Simulation summary

K2LiCrF6 (Fm-3m) by PBE+U → atomic volume 13 Å³ per atom
Co₂GeSi (#51) by PBE → net spin moment 0.3 μB/atom
AlO₃Y (#156) by PBE → m_e* 0.39 m_0
Hf2W3N5 (P-6m2) by PET-OMat-S (machine-learned potential) → modulus of rigidity (Hill average) 144.6 GPa, Young's modulus (Voigt–Reuss–Hill average) 374.8 GPa, C11 537.9 GPa, C12 156.0 GPa, C13 195.8 GPa, C33 586.6 GPa
CdO₃Zn₂ (#5) by PBE → calculated smallest valence-to-conduction band gap at the same k-point 0.310 eV
H₆LaO₆Y (#174) by PBEsol (remark: without LO-TO splitting) → highest-frequency Γ mode without LO–TO splitting 3660 cm^-1
Mo2SSe3 (P3m1), +2% biaxial strain in the (0001) plane by r²SCAN+D3(BJ) → m_h* (harmonic average over directions) 0.766 m_0, E_strain 10.88 meV per atom, mean in-plane stress σ_∥ (positive = tensile) 4.468 GPa
CdMg₃Te₆Zn₂ (#156) by PBEsol → atomic volume 32 Å³ per atom
AlAsGaSb (#160) by PBE (remark: doubtful: the gap is so narrow that the bands may be inverted) → m_h* (harmonic average over directions) 0.086 m_0
B₂FePt (#38) by LDA (remark: doubtful) → atomic volume 9 Å³ per atom
GeSb₂Se₄ (#160) by LAK (remark: doubtful: it includes the strain energy of another functional's geometry) → heat of formation -0.1 eV per atom
HgHfNSb (P3m1) by PBEsol+SOC → calculated energy band gap 0.0 eV
CrTiRu2O8 (P2/m) by PBEsol (remark: doubtful) → atomic volume 10 Å³ per atom
ThSbTe (P4/nmm), -1% biaxial strain in the (100) plane by PBEsol → atomic volume 29 Å³ per atom
Ca₂SSe (#156), at the lattice parameters of Cd₂SSe by r2SCAN → calculated energy band gap 4.2 eV
hexagonal gadolinium(III) chloride, +1% strain applied along the [0001] axis by r2SCAN → maximum spin magnetic moment on a single atom 6.767 μ_B
Hf2N2S (P-3m1) by TPSS → m_e* 0.44 m_0
HfO₆RuSr₂ (#123), +3% isotropic strain within the (110) plane by PBE → density of states within about 0.2 eV of the Fermi energy 0.236 states/eV per atom, spin polarization P close to the Fermi level -79.89 %, maximum spin magnetic moment on a single atom 1.413 μ_B, mean in-plane stress σ_∥ (positive = tensile) 9.450 GPa
Pb2MnSb6O18 (R3m) by PBE+U → heat of formation -1.8 eV per atom
AgAlCoTi (#99) by PBE → net spin moment 0.2 μB/atom
CoFePt (#44) by PBEsol → length of lattice vector a 2.632 Å, unit-cell parameter b 3.568 Å, lattice constant c 7.940 Å, theoretical density 13.80 g cm⁻³, mean nearest-neighbor separation 2.551 Å, distance from platinum to the closest atom in its first coordination shell 2.591 Å
FIPb (#129) by r2SCAN → calculated energy band gap 2.4 eV
Na4AgCl5 (Immm), -1% uniaxial strain along [010] by PBE → atomic volume 23 Å³ per atom
AgZr₃ (#221) by r2SCAN (remark: without LO-TO splitting) → highest-frequency Γ mode without LO–TO splitting 190 cm^-1